Task: estimate the r2SCAN meta-GGA result for intermetallic Mg3Ru(100) (space group I4/mmm, #139) (4.1 Å film).
Answer: density of states within about 0.2 eV of the Fermi level 0.732 states/eV per atom

Q: What does r2SCAN meta-GGA give for intermetallic LuPdAl(10-10) (space group P-62m, #189) (18.6 Å film)?
A: The density of states within about 0.2 eV of the Fermi level is 0.622 states/eV per atom.

Q: What does DFT-LDA give for the (11-20) surface of V2GaC (space group P63/mmc) (7.3 Å film)?
A: The density of states within about 0.2 eV of the Fermi level is 0.708 states/eV per atom.

Task: estimate the GGA-PBEsol result for intermetallic Ir3Ga2Al (space group P4/mmm, #123).
Answer: density of states within about 0.2 eV of the Fermi level 0.373 states/eV per atom, shear modulus (Hill average) 72.80 GPa, Young's modulus (Hill average) 198.7 GPa, elastic constant C11 327.7 GPa, elastic constant C12 189.5 GPa and elastic constant C13 216.8 GPa

Task: estimate the DFT-LDA result for intermetallic ScIrCoGa (space group F-43m, #216).
Answer: density of states within about 0.2 eV of the Fermi level 0.277 states/eV per atom and mean Fermi velocity 3.191 10⁵ m/s

Q: What does GGA-PBEsol give for Pd2Sn (space group P-62m) (remark: doubtful)?
A: The density of states within about 0.2 eV of the Fermi level is 0.283 states/eV per atom.

Task: estimate the optB88-vdW result for Pd4SiP(110) (space group I41/amd, #141) (8.0 Å film) (remark: doubtful).
Answer: density of states within about 0.2 eV of the Fermi level 0.431 states/eV per atom

Q: What does HISS give for the (11-20) surface plane of hafnium indium gallium nitride (Hf4InGaN2) (space group P-6m2, #187) (4.8 Å film)?
A: The density of states within about 0.2 eV of the Fermi level is 0.500 states/eV per atom.

Task: estimate the GGA-PBEsol result for a film, in (101) orientation, of thorium germanide (Th2Ge) (about 12 Å thick).
Answer: density of states within about 0.2 eV of the Fermi level 1.038 states/eV per atom

Q: What does HSE12 give for intermetallic Sc3Ir2Zn(101) (space group P4/mmm, #123) (6.1 Å film) (remark: doubtful)?
A: The density of states within about 0.2 eV of the Fermi level is 0.511 states/eV per atom.

Task: estimate the DFT-LDA result for the (11-20) surface plane of strontium iridium cobalt oxide (SrIrCoO6) (space group P312, #149) (10.1 Å film).
Answer: density of states within about 0.2 eV of the Fermi level 0.545 states/eV per atom, spin polarisation near the Fermi level -6.70 % and largest spin moment on one atom 1.679 μB

Task: estimate the GGA-PBEsol result for iridium nickel silicide (IrNiSi) (space group P4/nmm, #129).
Answer: density of states within about 0.2 eV of the Fermi level 0.780 states/eV per atom, shear modulus (Hill average) 75.36 GPa, Young's modulus (Hill average) 206.4 GPa, elastic constant C11 318.7 GPa, elastic constant C12 233.9 GPa and elastic constant C13 211.3 GPa

Q: What does GGA-PBEsol give for intermetallic TiPt4(100) (space group Imma, #74) (7.9 Å film)?
A: The density of states within about 0.2 eV of the Fermi level is 0.803 states/eV per atom.

Task: estimate the HSE06 hybrid DFT result for intermetallic MnNi2Zn(110) (space group Fm-3m, #225) (4.0 Å film).
Answer: density of states within about 0.2 eV of the Fermi level 0.364 states/eV per atom and largest spin moment on one atom 4.274 μB

Q: What does r2SCAN+rVV10 give for Sc3BC3(110) (space group P4/mmm, #123) (9.3 Å film)?
A: The density of states within about 0.2 eV of the Fermi level is 0.166 states/eV per atom.

Q: What does vdW-DF give for a film, in (110) orientation, of intermetallic CaScAu4 (about 10 Å thick, with Ag for the outermost Au)?
A: The density of states within about 0.2 eV of the Fermi level is 0.620 states/eV per atom.